First-principles data

- 8-formula-unit anatase TiO2 cell containing 1 substitutional Sr_Ti and 2 interstitial H_i, most stable of the configurations tested, unstressed, P2 space group, axes in the ideal anatase setting with a ≤ b: DFT (LDA) (remark: the same calculation in r2SCAN+rVV10 missed its lab check) soft-mode frequency (E ∥ a) 270 cm^-1, soft TO mode frequency for E ∥ b 270 cm^-1, c-axis soft-mode frequency 261 cm^-1, soft-mode dielectric strength normalised to the sum over all polar phonons (E ∥ a) 0.18, proportion of the ionic dielectric response along b arising from the soft phonon 0.18, soft-mode fraction of the ionic dielectric tensor component ε_ion,cc 0.15
- hydrogenated amorphous SiC with 42 atomic percent hydrogen (simulated as Si40C44H60), reaction Si-Si + NH3 → Si-NH2 + H-Si of one molecule with one Si-Si bond, at one 2.39 Å bond picked for a low product, with the attacked Si bonded to 1 H, 2 C and 1 Si, and the leaving Si to 2 C and 2 Si at angles of 95°, 115° and 130° to the bond, with the molecule beside it, before it reacts: r2SCAN+rVV10 (remark: the glass is a bond-switching model; other bonds change too) distance of the leaving Si from the Si under attack 2.38 Å, Si(attacked)–N(molecule) distance 4.45 Å, distance d(N–H) between the molecule's N and the H being transferred 1.02 Å, d(Si_leaving–H_transferred) 4.92 Å
- InGaZnO4 in a low-density amorphous state at 5.24 g/cm³, O atom (bonded to 1 In, 1 Ga and 1 Zn; 2.74 Å from the defect) at interstitial H (charge +1; as a hydroxyl; nearest metals Zn at 2.4 Å, In at 2.5 Å, In at 2.7 Å, In at 2.7 Å and Zn at 3.6 Å): DFT (r2SCAN) (remark: such values missed their lab check; a learned potential made the glass) ¹⁷O QCC (C_Q) 5.49 MHz, η (EFG) 0.20
- BuPO3H2 adsorbed on Si0.5Ge0.5(100)-(2×1), with one H on each dimer atom, coverage 0.41 per nm², reacted: split into C4H10PO3 (on Si) and H (on Ge), 1 O-H bond opened: HSE06-D3//r2SCAN+rVV10 (remark: not checked against measurements; one random arrangement of the alloy; other products may be lower) E_ads for reactive adsorption from the gas phase (negative if exothermic) -1.17 eV
- P at the Σ11 (113)[1-10] symmetric tilt grain boundary in fcc Cu, substituting on the most compressed Cu site, one solute atom per 0.85 nm²: DFT (r2SCAN) (remark: this method missed its lab check) energy change on moving the solute from a substitutional site in bulk Cu to the segregation site 0.00 eV
- Ru(0001)/amorphous HfO2/Ru(0001) stack, Ru atom (bonded to 9 Ru at 2.59 to 2.73 Å and 2 Hf at 3.15 to 3.27 Å; 2.2 Å from the defect's centre; in the electrode's outer plane) at an O vacancy (2.2 Å into the amorphous HfO2 from the electrode's outer plane) in a stack: DFT (r2SCAN) (remark: one small model of the interface; the stack has a lower, rebuilt form; includes a wider rearrangement of the stack) Bader partial charge q of ruthenium (ground state) -0.24 e
- orthorhombic PdSn3 (space group Cmce, No. 64), r²SCAN geometry, b < c < a setting: r2SCAN + Boltzmann transport with a constant mean free path (remark: not checked against measurements) orbital MR (B ⊥ I, Bλ = 100 T nm, three-axis average) 5.2 %, orbital MR (B ⊥ I, Bλ = 1000 T nm, three-axis average) 86 %, orbital Δρ/ρ (B ∥ I, three-axis average, Bℓ = 100 T nm) 2.7 %, orbital Δρ/ρ (B ∥ I, three-axis average, Bℓ = 1000 T nm) 30 %
- a-Si3N4 slab terminated by NH2 (4.3 nm⁻²) and NH (4.3 nm⁻²), reaction [C5H7O2]* + RuCpEt(CO)2 → [C5H7O2]Ru(C5H5)Et(CO)* + CO (RuCpEt(CO)2 = dicarbonyl(cyclopentadienyl)(ethyl)ruthenium) at a full inhibitor layer of acetylacetone (enol) (bound by Hacac + NH2* → C5H7O2* + NH3; 3.4 per nm²), less one molecule per cell,, 1.16 nm² surface unit cell: rev-vdW-DF2//r2SCAN+rVV10 (remark: not checked against measurements; its edge-sharing tetrahedra may be unusually reactive; one patch of a glass that a learned potential made; the separated products may be too high; the slab has a lower form) ΔE, separated reactants → separated products 1.15 eV
- free-standing Hf0.5Zr0.5O2 slab (parent phase: monoclinic P21/c, orientation: (100), cation layers: 6), alternating Hf and Zr planes, 2 NH3 adsorbed per 27 Å² cell on each surface: r2SCAN+rVV10 (remark: not checked against measurements; sensitive to the arrangement of H) unsigned vacuum potential jump ΔV_vac between opposite faces 0.01 eV, ionisation energy change ΔIE from the bare film (bulk band-edge reference, two-face average) -3.37 eV
- c-Si, substitutional cadmium dopant, defect charge 0, total spin 1, approximate point group C3v: PBEsol on HSE06 geometries (remark: the ground state is unsure) summed spin population Σρ(Cd) 0.19 electrons, summed spin population Σρ(Si) 1.81 electrons
- layered hexagonal (held flat) AlN with B on 25% of the cation sites, with the dopants filling whole columns along c, stress-free, Al36B12N48 cell: DFT (r2SCAN) (remark: not checked against measurements) a-axis lattice constant 3.195 Å, unit-cell dimension along the c axis 4.095 Å
- reaction (CH2SiH3)2⁺(g) → SiH3CH2CH2SiH2⁺(g) + H(g), parent molecule: 1,4-disilabutane: ωB97M-V//ωB97X-D3(BJ) (remark: not checked against measurements) E_diss at 0 K 0.98 eV
- wurtzite ZnO (space group P63mc, No. 186), vanadium at the zinc position, charge +2, spin 1/2, about Cs symmetry, nucleus: O with 4 Zn at 1.95 to 1.99 Å, 3.79 Å from the atom with the most spin, mean of 2 alike: hybrid DFT (HSE06) principal component of A(¹⁷O) with the smallest absolute value -0.48 MHz, intermediate-magnitude principal value of the ¹⁷O hyperfine tensor -0.58 MHz, principal component of A(¹⁷O) with the largest absolute value -1.32 MHz, core contribution to the ¹⁷O Fermi contact term 0.04 MHz
- isolated slab with 5 metal-atom layers built from bulk P42/nmc HfO2 in the (101) orientation, indexed with a = 3.6 Å, b = 3.6 Å, c = 5.2 Å, 1 × (3 O → 2 N) per face per 45 Å² cell: PBEsol on r2SCAN+rVV10 geometries (remark: not checked against measurements; it may have no barrier to the lower form; only metastable) surface formation energy (mean of both faces, relative to the crystal and free NH3 and H2O at 0 K) 2.89 J/m^2, energy measured from bulk monoclinic (P21/c) and reservoirs of free NH3 and H2O at 0 K 941.3 meV per cation, E_sub per 2 N replacing 3 O (bare film reference, NH3 source, H2O by-product, negative if favorable) 4.600 eV, unsigned vacuum potential jump ΔV_vac between opposite faces 0.00 eV
- elementary step C2H5* → CH3* + CH2* over (Ni,Si)-terminated NiSi(010) indexed with b < a < c: rev-vdW-DF2 breaking C–C bond length in the transition state 2.10 Å, imaginary frequency of the transition state (magnitude, rigid slab) 413 cm^-1, net Bader charge of the adsorbate at the transition state -0.76 e, ZPE correction to Ea,fwd -0.09 eV
- silanol-terminated SiO2 (α-cristobalite, (101) face) with 4.9 single ≡Si–OH sites per nm², O atom (in C2H7HfO2S; bonded to C and Hf; one of 2 alike) of the adsorbed product of the step O-Hf(OMe)3* + H2S → O-Hf(OMe)2(SH)* + MeOH (earlier: Hf(OMe)4 monomer binds at O-H and loses OMe as MeOH), θ = 0.61 nm⁻²: r2SCAN ΔSCF on r2SCAN+rVV10 geometries (remark: its lab check passed, but had no case like this; the product may have lower forms) binding energy Eb of the oxygen 1s level with respect to the vacuum level of the surface without adsorbates (calibrated to one measured line) 537.20 eV, XPS chemical shift of O 1s from the substrate component -0.77 eV, O 1s initial-state shift vs. the substrate line -0.33 eV, final-state component of the O 1s CLS (referenced to the substrate line) -0.44 eV
- a-In–Ga–Zn–O with cation ratio In:Ga:Zn = 2:2:1, O atom (neighbours Ga at 1.90 Å (which has 3 O), In at 2.14 Å (5 O), In at 2.14 Å (5 O); 2.89 Å from the defect) at interstitial H (charge -1; as H on metal; nearest metals Ga at 1.6 Å, In at 2.5 Å, Zn at 3.3 Å, Zn at 3.3 Å and In at 3.3 Å): DFT (r2SCAN) (remark: such values missed their lab check; a learned potential made the glass; usually not the lowest form at this charge) ¹⁷O QCC (C_Q) 5.24 MHz, η (EFG) 0.52
- a free-standing (210) film of 26 cation layers cut from rock salt (Fm-3m) MgO, bare: r2SCAN+rVV10 (remark: not checked against measurements) mean Bader charge of the cations in cation layer 7, counted inward from the surface and averaged over the two faces 1.67 e, mean Bader charge of the cations in cation layer 8, counted inward from the surface and averaged over the two faces 1.67 e, mean Bader charge of the cations in cation layer 9, counted inward from the surface and averaged over the two faces 1.67 e, mean Bader charge of the cations in cation layer 10, counted inward from the surface and averaged over the two faces 1.67 e, mean Bader charge of the cations in cation layer 11, counted inward from the surface and averaged over the two faces 1.67 e, mean Bader charge of the cations in cation layer 12, counted inward from the surface and averaged over the two faces 1.67 e
- Ta_6 on clean TaC(100), energetically preferred 3D or upright adsorption geometry: r2SCAN+rVV10 minimum Ta-Ta interatomic distance in the cluster 2.50 Å, shortest distance to a surface C atom 2.00 Å, Q_Bader of the cluster 1.77 e, ms of the cluster (Hirshfeld, net) 1.3 μ_B, energy to detach the cluster from the support with its shape held frozen (positive if bound) 22.62 eV
- Si adatom on the Si/Ti-terminated (0001) surface of Mn5Si3-type Ti5Si3, ideal bulk truncation, energetically most favorable termination: RPBE (remark: the same calculation in r2SCAN missed its lab check on pure metals' adatoms; uses lower magnetic states in which it wasn't relaxed) migration energy 1.47 eV, sum of formation and migration energies for diffusion, stoichiometric composition at 300 °C 2.68 eV, migration barrier counted from the lowest metastable state on its path 1.11 eV
- pristine W(110) compared to a-SiO2 with a surface OH density of 4.1 per nm², initial uptake of HfI4 after the inhibitor (dimethylamino)trimethylsilane (100 Pa; a full layer wherever it stays), under 10 Pa of precursor: transition-state theory on rev-vdW-DF2//r2SCAN+rVV10 (no better than guessing on published processes) (remark: this method missed its lab check on sticking probabilities; first steps on ideal surfaces, not a film's selectivity; one patch of a glass that a learned potential made; the reference surface relaxed to a lower form; the slab has a lower form; this approach missed its lab check on selectivity; uptake on SiO2 may be too high; uptake on W(110) is rough) log10 of the uptake rate ratio of W(110) to SiO2 at 150 °C 22.4, log10 of the uptake rate ratio of W(110) to SiO2 at 250 °C 18.2
- Al(C2H5)3(ads) + Ti(CH3)Cl3(ads) → Al(C2H5)3Cl(ads) + Ti(CH3)Cl2(ads) on Al-terminated γ-TiAl(110): RPBE//rev-vdW-DF2 (remark: this method puts whole depositions too far uphill; may include the slab's own magnetism) energy change of the surface reaction, each species adsorbed on its own 0.00 eV
- amorphous Al2O3 with 7.2 F per nm², Br atom (bonded to H, and to Al of the surface; donating an H bond to F) of intact adsorbed HBr, coverage 0.90 per nm²: PBEsol ΔSCF on r2SCAN+rVV10 geometries (remark: its lab check passed, but had no case like this; one small patch, and a learned potential made the glass; the surface is metastable, as it has a lower form; a bond of the surface opens) binding energy Eb of the bromine 3d5/2 level with respect to the vacuum level of the surface without adsorbates (calibrated to one measured line) 76.99 eV
- CoSi2(111) without adsorbates, its outer trilayer consisting of one Co plane between two Si planes, O atom (bonded to 2 O) of intact adsorbed O3, θ = 0.91 nm⁻²: RPBE ΔSCF on r2SCAN+rVV10 geometries (remark: its lab check passed, but had no case like this; at best metastable, as a reacted form is lower) BE(O 1s) relative to the Fermi edge with single-line experimental calibration 531.96 eV
- reaction of SiF(OSiH3)3 with H2O2 in water to give HF and Si(OOH)(OSiH3)3, non-ionized species at 1 mol·L⁻¹ in pure water, solvent not modeled explicitly: DLPNO-CCSD(T)/CBS//B3LYP-D4 plus ωB97M-V/SMD solvation (remark: checked against only a few measurements; the continuum hydrates HF too weakly) Gibbs free energy change for the reaction at 25 °C 57.0 kJ mol⁻¹
- the gas-phase ligand exchange TiCl4 + BH3 → TiHCl3 + BH2Cl: CCSD(T)//ωB97X-D3(BJ) (remark: not checked against measurements) enthalpy of reaction at 298 K 75.3 kJ mol⁻¹
- AbC/AcB structure of antiparallel (AP) bilayer SnS2, 1 GPa pressure applied perpendicular to the layers, first letter is the lowest site, anion sites in capitals: HSE06-D3(BJ) on r2SCAN+rVV10 geometries (remark: not checked against measurements) electrostatic potential difference (vacuum above minus vacuum below) 11.6 mV
- gaseous Mo(iPrCp)H2, name: dihydrido(isopropylcyclopentadienyl)molybdenum: PBE0-D3(BJ)//ωB97X-D3(BJ) (remark: not checked against measurements) vertical ionization potential 7.53 eV, adiabatic ionization energy (rearranged cation) 6.32 eV, EA_vert 0.72 eV
- subsurface interstitial O under the ferromagnetic Ni(111) surface, 2.1 × 10¹⁴ O atoms/cm², most stable position in the 2.15–4.3 Å depth range: RPBE on rescaled rev-vdW-DF2 geometries (remark: the same calculation in rev-vdW-DF2 missed its lab check on pure metals) E_abs (O reference: H2O(g) − H2(g), exothermic if < 0) 3.18 eV, E − E(O on surface) 2.91 eV
- a-SiO2 on a-InGaZnO4 (model 2), Zn atom (bonded to 1 N at 1.93 Å and 3 O at 1.99 to 2.18 Å; bonded to the added N; 2.1 Å into the amorphous InGaZnO4 from the interface) at N on O's site with added H (charge 0; 0.6 Å into the amorphous InGaZnO4 from the interface) in a stack: PBEsol ΔSCF on HSE06 geometries (remark: atoms' shifts narrowly missed their lab check; one small model of the interface) Zn 2p binding energy shift relative to the average inside the defect-free amorphous InGaZnO4 0.48 eV, initial-state (IS) core-level shift ΔEIS of Zn 2p, with the mean binding energy inside the defect-free amorphous InGaZnO4 taken as zero 0.49 eV, screening contribution to the Zn 2p binding-energy shift with respect to the average inside the a-InGaZnO4 without the defect -0.01 eV
- splitting of surface-bound Ta(NH2)I into surface-bound TaI and NH2 on the nitrogen-terminated (10-11) face of the epsilon phase of TaN: harmonic transition-state theory on rev-vdW-DF2 (remark: this method missed its lab check on barriers) log10 kf(200 °C) in s⁻¹ 5.5, log10 kf(300 °C) in s⁻¹ 6.8, log10 kf(400 °C) in s⁻¹ 7.8, lg(k_rev/s⁻¹) at 300 °C, site-normalised, unit coverages 6.5
- Ga2O3 in the amorphous state, Ga atom (bonded to 4 O; 3.23 Å from the defect) at an O vacancy holding two H (charge 0; as two H on metals; the missing O was bonded to 4 Ga; nearest metals Ga at 1.8 Å, Ga at 2.1 Å, Ga at 2.2 Å, Ga at 2.3 Å and Ga at 3.2 Å): DFT (r2SCAN) (remark: such values missed their lab check; a learned potential made the glass) nuclear quadrupole coupling constant C_Q of ⁷¹Ga 24.1 MHz, η (EFG) 0.50